Calculated properties

high quartz (silica) (+1% biaxial strain parallel to (10-10)) was studied in r2SCAN, where its unit cell dimension c equals 5.600 Å, its theoretical density equals 2.410 g/cm^3, its nearest-neighbor distance averaged over all atoms equals 1.612 Å, its shortest O–neighbor distance in the first coordination shell equals 1.611 Å, its maximum distance from O to its first-shell neighbors equals 1.615 Å and its out-of-plane strain ε⊥ for the (10-10) orientation equals -1.038 %. In experiments on unstrained SiO2 (β-quartz, P6222), a = 5, c = 5.5 Å and the density is 2.533 g/cm³.
Within PBE+D3(BJ), Sb2SSeTe [R3m] (+1.5% biaxial strain in the (0001) plane, other dimensions held) is found to have a softest optical mode frequency at q = 0 (negative if unstable) of 45.45 cm-1.
Zn2SeTe [R3m] (-1% biaxial strain in the (0001) plane) was studied in PBE, where its softest optical mode frequency at q = 0 (negative if unstable) equals 44.70 cm-1.
Within PBE, MoFeNi2 [P4/mmm] is found to have a formation energy from the elements of -0.01 eV atom⁻¹.
Within r2SCAN, D022 niobium trialuminide (uniaxial [001] strain of +3.6%) is found to have a volume per atom of 16.1 Å^3/atom.
Within PBEsol, spinel iron chromite is found to have a length of lattice vector a of 8.270 Å, a theoretical density of 5.257 g/cm^3 and a nearest-neighbor distance averaged over all atoms of 1.957 Å. Measurements on it find a = 8.36 Å (chromite, spinel, natural chromite at 0% Al2O3) and a density of 5.09 g/cm³ (293 K).
B1 vanadium carbide (-0.8% biaxial strain parallel to (001)) was studied in PET-MAD-S 1.6 (machine-learned potential) (remark: without LO-TO splitting), where its ω_max(Γ) equals 538 cm-1.
Within PBE+U, Sr₂VNbO₆ [P4/mmm] is found to have a net magnetization of 0.20 μ_B/atom.